First-principles data

| compound | space group | case | method | remark | work function Φ [eV] | measured |
|---|---|---|---|---|---|---|
| NbMoAs4 | C2/m | (100) surface, 16.8 Å film | PBEsol | - | 4.7 | - |
| hcp rhenium | P6_3/mmc, hexagonal | (10-10) surface plane, t_film = 11.9 Å | PBEsol | - | 4.8 | work function 5.1 eV ((10-10) face, textured ribbon) |
| WSTe | P6_3mc, hexagonal | nanosheet, 4 monolayers | PBE+D3(BJ) | doubtful | 3.1 | - |
| Zn (zinc metal) | - | (0001)-oriented film, approx. thickness 7 Å, Ag instead of the outermost Zn | PBEsol+SOC | - | 4.9 | - |
| Cu2Sb (dicopper antimonide) | P4/nmm, tetragonal | (001) surface plane, t_film = 6.2 Å | LDA | - | 5.1 | - |
| B2CTe | R3m, rhombohedral | nanosheet, 4 monolayers | optB86b-vdW | doubtful | 4.4 | - |
| LiMg2Ga | Fm-3m, cubic | (110) surface plane, t_film = 6.9 Å | PBEsol | - | 3.6 | - |
| pyrite platinum diphosphide | - | (001) surface plane, t_film = 8.5 Å | PBEsol | - | 5.3 | - |
| HfTiN2 | P-3m1 | (10-10) surface, 10.5 Å film | r2SCAN | - | 4.1 | - |
| Nb2C (niobium hemicarbide) | Pnma, orthorhombic | (100) surface plane, t_film = 16.3 Å | PBEsol | - | 3.3 | - |
| PbSiGe2 | Pmn2_1, orthorhombic | (010) surface plane, t_film = 8.5 Å | PBE | - | 3.9 | - |
| Pd2GaSb | Pmn2_1, orthorhombic | (100) surface plane, t_film = 3.7 Å | revPBE | - | 4.2 | - |